First-principles data

A Ga atom (neighbours O at 1.79, 1.80 and 1.85 Å; H at 1.68 Å; nearest metal Zn at 2.96 Å; 1.64 Å from the defect) at an O vacancy holding one H (charge +1; as H on metal; the missing O was bonded to 2 In, 1 Ga and 1 Zn; nearest metals Ga at 1.6 Å, Zn at 2.0 Å, In at 2.2 Å, In at 2.6 Å and Zn at 3.3 Å) in InGaZnO₄ quenched into the amorphous state at 3 K ps⁻¹ was studied in LAK ΔSCF on r2SCAN geometries (remark: not checked against measurements; a learned potential made the glass; without the cell's charged background, about 0.2 eV higher per unit of positive charge), where its Ga 2p chemical shift in binding energy, referenced to the average of all Ga sites in the defect-free film equals 0.35 eV.